Simulation summary

Within r²SCAN+rVV10, oxygen vacancy near the a-SiO$_{2}$/a-InGaZnO$_{4}$ interface (model 2) (5.4 Å into the amorphous SiO2 from interface 1, total charge 0, reaction: Si-Si + HCl → Si-Cl + H-Si) (remark: one path at one site in one model; may include a change elsewhere in the stack; not checked against measurements) is found to have an E$_{IS}$ relative to neutral site + HCl(g) of -0.48 eV, an E$_{TS}$ − E(site⁰) − E(HCl, gas) of 1.19 eV and an E$_{FS}$ − E(site⁰) − E(HCl, gas) of -0.16 eV.